First-principles data

Q: What does PBE+D3 give for tetragonal manganese distannide (I4/mcm) (remark: in its own antiferromagnetic order)?
A: The magnetization M is 0.00 Bohr magnetons per atom.

Task: estimate the r2SCAN meta-GGA result for Co2B (I4/mcm).
Answer: magnetization M 0.89 Bohr magnetons per atom
Experimentally, it has a saturation moment per atom of 0.507 μB (printed per 3d atom).

Q: What does SCAN give for thiospinel CuS4V2?
A: The magnetization M is 0.43 Bohr magnetons per atom.

Q: What does r2SCAN0 give for monoclinic GdH2NO5 (P2_1) (remark: in its own antiferromagnetic order)?
A: The magnetization M is 0.00 Bohr magnetons per atom.

Q: What does BLYP give for theta-Fe4Al13 (C2/m)?
A: The magnetization M is 0.00 Bohr magnetons per atom.

Q: What does DFT (PBE) give for LuCoC2 (Amm2)?
A: The magnetization M is 0.00 Bohr magnetons per atom.

Task: estimate the DFT (PBEsol) result for C15 Laves phase TaV2.
Answer: magnetization M 0.00 Bohr magnetons per atom

Task: estimate the HSE06+D3 result for hexagonal BFe2O12P3 (P6_3/m) (remark: in its own antiferromagnetic order).
Answer: magnetization M 0.00 Bohr magnetons per atom

Q: What does HSE06 hybrid DFT give for tetragonal thulium nickel borocarbide (I4/mmm) (remark: 4f moments left out)?
A: The magnetization M is 0.07 Bohr magnetons per atom.

Q: What does revTPSS give for AlB2-type VB2 (P6/mmm)?
A: The magnetization M is 0.00 Bohr magnetons per atom.

Q: What does DFT-LDA give for MnAl2O4 spinel (Fd-3m) (remark: in its own antiferromagnetic order)?
A: The magnetization M is 0.00 Bohr magnetons per atom.

Task: estimate the B3LYP result for FeGe2 (I4/mcm) (remark: in its own antiferromagnetic order).
Answer: magnetization M 0.00 Bohr magnetons per atom

Task: estimate the vdW-DF-cx result for half-Heusler CoSnTi.
Answer: magnetization M 0.00 Bohr magnetons per atom
As measured, it has a saturation moment per atom of 0.119 μB (C1_b half-Heusler).

Q: What does optB88-vdW give for D022 Pd3Ta?
A: The magnetization M is 0.00 Bohr magnetons per atom.

Q: What does r2SCAN0 give for B2 ZrRu (Pm-3m)?
A: The magnetization M is 0.00 Bohr magnetons per atom.

Task: estimate the MS2 result for cubic intermetallic MnPd (Pm-3m) (remark: in its own antiferromagnetic order).
Answer: magnetization M 0.00 Bohr magnetons per atom

Q: What does rev-vdW-DF2 give for monoclinic molybdenum pentafluoride (C2/m)?
A: The magnetization M is 0.00 Bohr magnetons per atom.

Q: What does MS2 give for orthorhombic potassium vanadium oxide KV4O10 (Cmcm)?
A: The magnetization M is 0.07 Bohr magnetons per atom.

Q: What does HSE06 hybrid DFT give for tetragonal dimolybdenum nitride (I4_1/amd)?
A: The magnetization M is 0.00 Bohr magnetons per atom.

Q: What does DFT (PBE) give for NbSe3 (P21/m)?
A: The magnetization M is 0.00 Bohr magnetons per atom.

Task: estimate the B3LYP result for A15 V3Sn (Pm-3n) (remark: in its own antiferromagnetic order).
Answer: magnetization M 0.00 Bohr magnetons per atom

Task: estimate the revPBE+D3 result for orthorhombic rhodium silicide Rh2Si (Pnma).
Answer: magnetization M 0.00 Bohr magnetons per atom

Q: What does BLYP give for BiMn2O5 (Pbam) (remark: in its own antiferromagnetic order)?
A: The magnetization M is 0.00 Bohr magnetons per atom.

Q: What does HSEsol give for FeSi-type manganese monosilicide (remark: in its own antiferromagnetic order)?
A: The magnetization M is 0.00 Bohr magnetons per atom.
In the lab, it shows a saturation moment per atom of 0.2 μB (B20, spontaneous moment per Mn; helimagnetic in zero field).